Relaxed structures from a DFT study of MgCp2 adsorbed on bare wurtzite ZnO(10-10)

They can include metastable forms and reference structures, such as a clean host or a free molecule. Learned potentials proposed many of the starting structures, and made any amorphous part.

A slab (C10H10MgO64Zn64), relaxed in r2SCAN+rVV10 with the first 64 atoms held:
149
Lattice="12.9027 0 0 0 10.3924 0 0 0 30" pbc="T T F"
O 1.611 1.972 5
O 4.837 1.972 5
O 8.062 1.972 5
O 11.288 1.972 5
O 1.611 7.168 5
O 4.837 7.168 5
O 8.062 7.168 5
O 11.288 7.168 5
Zn 1.607 0.163 5.344
Zn 4.833 0.163 5.344
Zn 8.059 0.163 5.344
Zn 11.284 0.163 5.344
Zn 1.607 5.359 5.344
Zn 4.833 5.359 5.344
Zn 8.059 5.359 5.344
Zn 11.284 5.359 5.344
Zn 3.224 2.578 5.815
Zn 6.45 2.578 5.815
Zn 9.675 2.578 5.815
Zn 12.901 2.578 5.815
Zn 3.224 7.774 5.815
Zn 6.45 7.774 5.815
Zn 9.675 7.774 5.815
Zn 12.901 7.774 5.815
O 3.22 4.541 5.964
O 6.446 4.541 5.964
O 9.671 4.541 5.964
O 12.897 4.541 5.964
O 3.22 9.737 5.964
O 6.446 9.737 5.964
O 9.671 9.737 5.964
O 12.897 9.737 5.964
O 0.003 1.941 7.765
O 3.228 1.941 7.765
O 6.454 1.941 7.765
O 9.68 1.941 7.765
O 0.003 7.137 7.765
O 3.228 7.137 7.765
O 6.454 7.137 7.765
O 9.68 7.137 7.765
Zn -0.001 5.179 7.878
Zn 3.225 5.179 7.878
Zn 6.45 5.179 7.878
Zn 9.676 5.179 7.878
Zn -0.001 10.376 7.878
Zn 3.225 10.376 7.878
Zn 6.45 10.376 7.878
Zn 9.676 10.376 7.878
Zn 1.616 2.556 8.675
Zn 4.841 2.556 8.675
Zn 8.067 2.556 8.675
Zn 11.293 2.556 8.675
Zn 1.616 7.752 8.675
Zn 4.841 7.752 8.675
Zn 8.067 7.752 8.675
Zn 11.293 7.752 8.675
O 1.612 4.53 8.758
O 4.838 4.53 8.758
O 8.064 4.53 8.758
O 11.289 4.53 8.758
O 1.612 9.726 8.758
O 4.838 9.726 8.758
O 8.064 9.726 8.758
O 11.289 9.726 8.758
O 1.649 1.93 10.537
O 11.255 1.929 10.537
O 4.826 1.95 10.576
O 8.076 1.95 10.576
Zn 1.661 5.186 10.601
Zn 11.242 5.186 10.601
O 1.613 7.143 10.567
O 4.813 7.132 10.586
O 8.089 7.131 10.585
O 11.291 7.143 10.566
Zn 11.258 10.349 10.626
Zn 1.646 10.35 10.626
Zn 4.846 10.359 10.635
Zn 8.055 10.359 10.634
Zn 4.827 5.155 10.663
Zn 8.074 5.155 10.662
Zn 0 2.554 11.363
Zn 6.451 2.582 11.442
O 0 4.521 11.398
Zn 6.451 7.774 11.438
O 0.001 9.739 11.448
Zn 3.207 2.593 11.484
Zn 9.696 2.592 11.481
Zn 0.001 7.795 11.481
Zn 3.191 7.764 11.528
Zn 9.711 7.763 11.525
O 3.247 9.726 11.539
O 9.654 9.725 11.535
O 6.45 4.543 11.576
O 3.204 4.559 11.62
O 9.697 4.558 11.617
O 6.45 9.738 11.554
O -0.001 1.944 13.2
Zn 0 5.218 13.17
Zn 0.001 10.351 13.342
O 6.449 1.946 13.37
O 3.203 1.974 13.398
O 9.695 1.973 13.393
O 0.001 7.143 13.354
O 6.45 7.143 13.367
Zn 6.45 5.18 13.527
O 3.135 7.132 13.455
O 9.764 7.13 13.451
Zn 3.242 10.368 13.458
Zn 6.45 10.356 13.506
Zn 9.657 10.367 13.453
Zn 3.132 5.164 13.575
Zn 9.768 5.162 13.571
Zn 4.836 2.777 13.964
Zn 8.064 2.777 13.962
Zn 4.801 7.927 13.962
Zn 8.101 7.926 13.96
Zn 1.547 2.577 14.169
Zn 11.351 2.574 14.17
O 1.607 9.803 14.207
O 11.294 9.8 14.195
O 4.8 4.589 14.335
O 8.101 4.588 14.334
Zn 1.536 7.913 14.328
Zn 11.364 7.91 14.322
O 4.833 9.744 14.313
O 8.068 9.744 14.311
O 1.437 4.516 14.378
O 11.464 4.514 14.372
H 11.575 0.927 15.729
Mg 12.897 4.561 15.748
H 1.32 0.961 15.758
H 0.013 9.532 16.105
C 12.164 1.734 16.175
C 0.702 1.753 16.19
C 0.001 8.492 16.38
C 1.141 7.689 16.598
C 11.746 7.71 16.587
H 2.154 8.06 16.711
H 10.74 8.103 16.692
C 11.717 2.663 17.135
C 0.678 6.424 17.072
C 12.179 6.437 17.065
C 1.104 2.693 17.16
H 2.126 2.916 17.436
H 10.685 2.864 17.388
H 11.515 5.67 17.45
H 1.322 5.648 17.472
C 12.848 3.27 17.732
H 12.83 3.983 18.544

A slab (C10H10MgO64Zn64), relaxed in r2SCAN+rVV10 with the first 64 atoms held:
149
Lattice="12.9027 0 0 0 10.3924 0 0 0 30" pbc="T T F"
O 1.611 1.972 5
O 4.837 1.972 5
O 8.062 1.972 5
O 11.288 1.972 5
O 1.611 7.168 5
O 4.837 7.168 5
O 8.062 7.168 5
O 11.288 7.168 5
Zn 1.607 0.163 5.344
Zn 4.833 0.163 5.344
Zn 8.059 0.163 5.344
Zn 11.284 0.163 5.344
Zn 1.607 5.359 5.344
Zn 4.833 5.359 5.344
Zn 8.059 5.359 5.344
Zn 11.284 5.359 5.344
Zn 3.224 2.578 5.815
Zn 6.45 2.578 5.815
Zn 9.675 2.578 5.815
Zn 12.901 2.578 5.815
Zn 3.224 7.774 5.815
Zn 6.45 7.774 5.815
Zn 9.675 7.774 5.815
Zn 12.901 7.774 5.815
O 3.22 4.541 5.964
O 6.446 4.541 5.964
O 9.671 4.541 5.964
O 12.897 4.541 5.964
O 3.22 9.737 5.964
O 6.446 9.737 5.964
O 9.671 9.737 5.964
O 12.897 9.737 5.964
O 0.003 1.941 7.765
O 3.228 1.941 7.765
O 6.454 1.941 7.765
O 9.68 1.941 7.765
O 0.003 7.137 7.765
O 3.228 7.137 7.765
O 6.454 7.137 7.765
O 9.68 7.137 7.765
Zn -0.001 5.179 7.878
Zn 3.225 5.179 7.878
Zn 6.45 5.179 7.878
Zn 9.676 5.179 7.878
Zn -0.001 10.376 7.878
Zn 3.225 10.376 7.878
Zn 6.45 10.376 7.878
Zn 9.676 10.376 7.878
Zn 1.616 2.556 8.675
Zn 4.841 2.556 8.675
Zn 8.067 2.556 8.675
Zn 11.293 2.556 8.675
Zn 1.616 7.752 8.675
Zn 4.841 7.752 8.675
Zn 8.067 7.752 8.675
Zn 11.293 7.752 8.675
O 1.612 4.53 8.758
O 4.838 4.53 8.758
O 8.064 4.53 8.758
O 11.289 4.53 8.758
O 1.612 9.726 8.758
O 4.838 9.726 8.758
O 8.064 9.726 8.758
O 11.289 9.726 8.758
O 1.649 1.928 10.539
O 11.268 1.931 10.545
O 11.271 7.133 10.548
O 4.818 1.958 10.589
O 8.086 1.956 10.586
Zn 1.659 5.187 10.599
Zn 11.226 5.173 10.602
O 1.609 7.15 10.57
O 4.835 7.118 10.568
O 8.081 7.123 10.572
Zn 1.649 10.353 10.623
Zn 4.845 10.368 10.639
Zn 8.055 10.366 10.634
Zn 11.267 10.353 10.63
Zn 4.82 5.139 10.668
Zn 8.073 5.147 10.666
Zn 0.009 2.542 11.393
Zn 6.456 2.583 11.447
O 12.9 4.513 11.376
Zn 6.461 7.77 11.443
Zn 12.865 7.803 11.436
Zn 3.192 2.584 11.515
Zn 9.713 2.58 11.514
Zn 3.228 7.774 11.461
Zn 9.695 7.775 11.503
O 0.013 9.747 11.468
O 9.657 9.738 11.531
O 6.445 4.544 11.579
O 9.69 4.546 11.621
O 3.192 4.552 11.625
O 3.244 9.736 11.56
O 6.449 9.735 11.551
Zn 12.881 5.147 13.157
O 0.045 2.003 13.251
O 12.847 7.096 13.306
Zn 0.015 0.023 13.364
O 6.462 1.946 13.374
O 3.164 2.002 13.445
O 9.747 1.986 13.44
O 3.197 7.098 13.381
O 6.452 7.144 13.372
O 9.737 7.123 13.389
Zn 3.224 0.014 13.487
Zn 6.436 5.176 13.534
Zn 6.464 10.357 13.504
Zn 9.687 10.375 13.461
Zn 3.119 5.133 13.586
Zn 9.744 5.165 13.58
Zn 1.548 7.917 13.918
Zn 4.842 2.753 13.973
Zn 8.088 2.763 13.975
Zn 8.107 7.928 13.966
Zn 4.814 7.953 13.953
O 1.599 9.727 14.228
O 11.33 9.784 14.163
Zn 1.544 2.648 14.341
Zn 11.399 2.58 14.285
O 4.788 4.569 14.336
O 8.081 4.577 14.334
Zn 11.318 7.885 14.312
O 4.83 9.768 14.302
O 8.085 9.75 14.305
O 11.438 4.546 14.387
O 1.398 4.615 14.454
H 1.322 0.647 15.749
Mg 12.787 4.896 15.8
H 11.596 0.892 15.964
C 0.825 1.526 16.157
C 12.297 1.677 16.246
H 10.155 8.741 16.224
H 12.835 8.765 16.213
C 10.79 7.908 16.505
C 12.215 7.924 16.5
C 1.413 2.541 16.932
H 2.472 2.672 17.109
C 12.045 2.77 17.1
C 10.367 6.739 17.175
C 12.662 6.757 17.178
H 9.342 6.439 17.34
H 11.064 3.098 17.42
C 0.382 3.332 17.495
H 0.77 6.615 17.547
C 11.497 6.055 17.618
H 0.527 4.112 18.23
H 11.482 5.179 18.249
